MgBi2TiO6 (R3, No. 146)
functional: LDA
remark: doubtful
hole mass (harmonic mean over directions): 2.034 m_e

brannerite-type ZnV2O6 (C2/m), -3.6% uniaxial strain along [010], other dimensions held
functional: r2SCAN
hole mass (harmonic mean over directions): 1.218 m_e

In2GaP3 (Imm2, No. 44), +1.5% strain along [100], no Poisson relaxation
functional: LDA
hole mass (harmonic mean over directions): 0.146 m_e
energy relative to the unstrained cell: 2.030 meV/atom
uniaxial stress, positive in tension: 1.943 GPa

S (P3_221, No. 154), biaxial ε_∥ = +0.75%, (0001) plane
functional: rev-vdW-DF2
hole mass (harmonic mean over directions): 1.567 m_e
energy relative to the unstrained cell: 0.094 meV/atom
mean in-plane stress, positive in tension: 0.180 GPa

6H-SiC (P63mc), +2% biaxial strain in the (10-10) plane
functional: GLLB-SC
hole mass (harmonic mean over directions): 0.610 m_e
experimental value: SiC (6H, P63mc): hole mass = 1 m_e (p-type, Hall measurements)

KF (Fm-3m), -2% uniaxial strain along [001]
functional: PBEsol
remark: doubtful
hole mass (harmonic mean over directions): 2.463 m_e

YLuO3 (P3m1, No. 156), biaxial ε_∥ = -1%, (0001) plane
functional: PBE
hole mass (harmonic mean over directions): 0.897 m_e
energy relative to the unstrained cell: 2.578 meV/atom
mean in-plane stress, positive in tension: -2.903 GPa

MgIn2HfO6 (P-3m1), +1.5% uniaxial strain along [11-20]
functional: optB88-vdW
remark: doubtful
hole mass (harmonic mean over directions): 2.019 m_e

spinel Y2CdS4, biaxial ε_∥ = -1.5%, (001) plane
functional: PBEsol
hole mass (harmonic mean over directions): 0.498 m_e
energy relative to the unstrained cell: 2.556 meV/atom
mean in-plane stress, positive in tension: -1.122 GPa

ScBN2 (Aem2, No. 39), fixed GaBN2 cell
functional: vdW-DF-C09
remark: doubtful
hole mass (harmonic mean over directions): 1.243 m_e

LaH2F (P4/mmm, No. 123)
functional: PBE
hole mass (harmonic mean over directions): 0.583 m_e
shear modulus (Hill average): 12.85 GPa
Young's modulus (Hill average): 34.59 GPa
elastic constant C11: 73.72 GPa
elastic constant C12: 5.45 GPa

GaAl3B2N6 (P3m1, No. 156)
functional: PBEsol
hole mass (harmonic mean over directions): 0.691 m_e

SrCaO2 (R-3m, No. 166), +2.4% strain applied along the [0001] axis
functional: PBE
hole mass (harmonic mean over directions): 0.877 m_e
energy relative to the unstrained cell: 4.533 meV/atom
uniaxial stress, positive in tension: 3.882 GPa

AlPN2, freestanding sheet, both in-plane lattice constants changed by +1.6%
functional: r2SCAN
remark: doubtful
hole mass (harmonic mean over directions): 1.608 m_e

zincblende CdTe, pressurized to 1 GPa
functional: LDA
hole mass (harmonic mean over directions): 0.142 m_e
experimental value: CdTe (zincblende, F-43m) at ambient pressure: hole mass = 0.66 m_e (77 K)

Zr3SiO8 (P-43m), +3.6% uniaxial strain along [110], other dimensions held
functional: r2SCAN
remark: doubtful
hole mass (harmonic mean over directions): 2.944 m_e

CdZn4S4Se (R3m, No. 160), biaxial ε_∥ = +0.75%, (0001) plane
functional: PBEsol
hole mass (harmonic mean over directions): 0.326 m_e
energy relative to the unstrained cell: 0.797 meV/atom
mean in-plane stress, positive in tension: 0.989 GPa

TiSi3O8 (C2, No. 5)
functional: PBEsol+U
remark: doubtful
hole mass (harmonic mean over directions): 2.474 m_e

Ba2TiSnO6 (Amm2, No. 38)
functional: GLLB-SC
remark: doubtful
hole mass (harmonic mean over directions): 1.468 m_e

zincblende ZnS (F-43m, No. 216), biaxial ε_∥ = +1.2%, (001) plane
functional: revPBE
hole mass (harmonic mean over directions): 0.377 m_e
experimental value: unstrained ZnS (zincblende, F-43m): hole mass = 0.59 m_e (300 K)

PbHgSe2 (R3m)
functional: revPBE+D3(BJ)
hole mass (harmonic mean over directions): 0.479 m_e

Sb2AsClI2 (Pmc21)
functional: PBE+D3(BJ)
hole mass (harmonic mean over directions): 0.793 m_e

Ba2ZrTiO6 (Amm2), +1.12% shear strain between [010] and [100]
functional: PBE+U
remark: doubtful
hole mass (harmonic mean over directions): 1.211 m_e

double perovskite Sr2AlSbO6, pressurized to 15 GPa
functional: PBE+D4
remark: doubtful
hole mass (harmonic mean over directions): 0.893 m_e